{"formula": "AlCl3 adsorbed at Al/Ni-terminated NiAl(110) with 1.2 nm⁻² of pre-adsorbed iPr-dad", "case": "1.64 nm² cell, iPr-dad: 1,4-diisopropyl-1,4-diazabutadiene", "xc": "r2SCAN+rVV10//rev-vdW-DF2", "remark": "the same calculation in rev-vdW-DF2 missed its lab check on clean surfaces", "surface binding energy of the adsorbate, Eb (negative if bound) [eV]": -2.24}